Computed values

We ran ωB97M-V//r2SCAN+rVV10 on the reaction O-H* + SiPh(OMe)3 → O-SiPh(OMe)2* + MeOH (SiPh(OMe)3 = trimethoxy(phenyl)silane) on amorphous SiO2 with 4.1 OH per nm² (1.45 nm² cell) (remark: r2SCAN+rVV10 missed its lab check on barriers; one patch of a glass that a learned potential made; the slab has a lower form) and found that its transition-state energy relative to the adsorbed state is 1.41 eV and its transition-state energy relative to the separated reactants is -0.11 eV. We ran rev-vdW-DF2//r2SCAN+rVV10 on the reaction Si-H* + MoCl5 → Si-Cl* + MoHCl4 on Si(100)-(2×1), with one H on each dimer atom (1.18 nm² cell) (remark: r2SCAN+rVV10 missed its lab check on barriers) and found that its transition-state energy relative to the adsorbed state is 0.65 eV and its transition-state energy relative to the separated reactants is -0.06 eV.